Calculated properties

[r2SCAN on r2SCAN+rVV10 geometries] a free-standing (101) film of 6 cation layers cut from tetragonal (P42/nmc) HfO2, indexed on a 3.6 × 3.6 × 5.2 Å cell, with 2 H2O taken up on each face per 45 Å² cell (remark: not checked against measurements): ΔE vs. bulk m-phase (P21/c) and free H2O at 0 K = 204.5 meV per cation, polymorph energy of the bulk from which the slab was cut, measured from the monoclinic (P21/c) bulk = 147.5 meV per cation
[r2SCAN+rVV10] isolated slab with 8 metal-atom layers built from bulk P42/nmc ZrO2 in the (101) orientation, H2O adsorbed on both surfaces at 4 per 45 Å² each, indexed to lattice parameters 3.6, 3.6 and 5.2 Å (remark: not checked against measurements): ΔE vs. bulk m-phase (P21/c) and free H2O at 0 K = 9.1 meV per cation, polymorph energy of the bulk from which the slab was cut, measured from the monoclinic (P21/c) bulk = 60.9 meV per cation
[LDA on r2SCAN+rVV10 geometries] a free-standing (-101) film of 8 cation layers cut from monoclinic (P21/c) Hf0.5Zr0.5O2, Hf and Zr in alternate planes, with 4 H2O taken up on each face per 35 Å² cell (remark: not checked against measurements): ΔE vs. bulk m-phase (P21/c) and free H2O at 0 K = -318.9 meV per cation